First-principles data

## LaCuOSe(100)/YNiSb(110)
r²SCAN+rVV10 results
interface separation energy: 1.29 J/m2
shortest interfacial contact distance: 2.12 angstrom
interface dipole barrier: -0.923 eV